At the HSE06 level, the random-alloy phase of Zn$_{0.378}$Mg$_{0.622}$Te (F$\bar{4}$3m) shows a theoretical E$_{gap}$ of 2.81 eV.